{"formula": "ordered Cu2ZnSnSe0.5S3.5", "sg": "Pm", "xc": "HSE06 hybrid DFT", "remark": "doubtful: it includes the strain energy of another functional's geometry", "Cu2ZnSnS4–Cu2ZnSnSe4 mixing energy (Pmn21 endmembers as reference) [meV per atom]": 3.609}